We ran DFT (r2SCAN) on Ta8Ag (space group I4/mmm, No. 139) and found that its calculated band gap is 0.00 eV. We ran hybrid DFT (HSE06) on Be2CdZn2S5 (space group R3m, No. 160) (external pressure of 16 GPa) and found that its calculated band gap is 2.87 eV.